First-principles data

compound & symmetry & system & functional & result \\
\hline
AlCTa2 & P6_3/mmc & Mo at an interstitial site & r2SCAN & magnetic moment on the Mo atom 0 μB; relaxation volume ΔV_rel 14.9 Å³; shortest Mo-Al interatomic distance 2.36 Å; shortest Mo-Ta interatomic distance 2.66 Å \\
Cu & Fm-3m & Mo_Cu–Ti_Cu defect pair, supercell of 108 sites, pair distance 2.49 Å, ideal sites 2.53 Å apart, 4 shared host neighbours & r2SCAN & magnetic moment on the Mo atom 0.00 μB; magnetic moment on the Ti atom 0.00 μB \\